First-principles data

optB88-vdW//r2SCAN+rVV10 predicts that the reaction Mo(cht)(CO)3 → C10H7MoO3* + H* (by C-H scission, on the surface's metal atoms; Mo(cht)(CO)3 = tricarbonyl(cycloheptatriene)molybdenum) at a full inhibitor layer of pyridine (bound by pyridine → C5H4N* + ½ H2; 4.5 per nm²) on pristine TiN(100) (simulation cell cross-section 1.78 nm²) (remark: not checked against measurements; a higher saddle may lie on the way; its electronic state is in doubt) has a surface reaction barrier starting from the adsorbed state of 3.27 eV.
r2SCAN+rVV10 predicts that the reaction Ru(tmm)(CO)3 → RuC7H6O3* (in which its C bonds to the surface's O; Ru(tmm)(CO)3 = tricarbonyl(trimethylenemethane)ruthenium) on bare a-HfO<sub>2</sub> (simulation cell cross-section 1.19 nm²) (remark: this method missed its lab check on barriers; one patch of a glass that a learned potential made; the adsorbed molecule has a nearly broken bond) has a surface reaction barrier starting from the adsorbed state of 0.32 eV.
rev-vdW-DF2//r2SCAN+rVV10 predicts that the reaction O-H* + AlHMe2 → O-AlHMe* + CH4 (AlHMe2 = hydridodimethylaluminium) on amorphous SiO2 with 4.1 OH per nm² (1.45 nm² cell) (remark: r2SCAN+rVV10 missed its lab check on barriers; one patch of a glass that a learned potential made; the slab has a lower form) has a surface reaction barrier starting from the adsorbed state of 0.34 eV and an E<sub>TS</sub> relative to the separated reactants of -0.86 eV.